r²SCAN run on ZrCu₂Si₂ (I4/mmm) finished: density of states within about 0.2 eV of the Fermi energy = 0.245 states/eV per atom, intraband plasma frequency ωp (isotropic average) = 2.946 eV, Drude plasma frequency for light polarized in the basal plane = 2.969 eV, c-axis Drude plasma frequency = 2.901 eV, mean ρ0 × λ over crystal directions = 29.22 10⁻¹⁶ Ω m², resistivity–mean free path product in the basal plane = 30.07 10⁻¹⁶ Ω m²
r²SCAN run on ZrSi₃Ge₄ (R3m) (remark: without LO-TO splitting) finished: highest optical phonon frequency at Γ = 394 cm-1
OFR2 run on CaNbP (P4/nmm) finished: formation enthalpy = -0.85 eV atom⁻¹
GGA-PBEsol run on In4GaAs5 (Imm2) finished: cell volume per atom = 27.0 Å3/atom
AFQMC run on LiCuS (Cmcm) finished: cohesion energy = 3.528 eV atom⁻¹
GGA-PBEsol run on silicon(IV) oxide (SiO₂) (I4̄2d), uniaxial strain ε = +1% along [110] finished: strain energy per atom = 0.225 meV atom⁻¹, applied uniaxial stress (σ > 0 for tension) = 0.476 GPa
HSE run on VCrW (Fmm2) finished: density of states within about 0.4 eV of the Fermi energy = 0.406 states/eV per atom, frequency of the highest optical mode at Γ in the computed cell = 372.6 cm-1, formation energy referenced to the I4/mmm phases of V₂W and Cr₂W = -96.81 meV atom⁻¹
GGA-PBEsol run on LuPtP (P6̄m2) finished: density of states within about 0.2 eV of the Fermi energy = 0.365 states/eV per atom, avg. Fermi velocity vF = 5.969 10⁵ m/s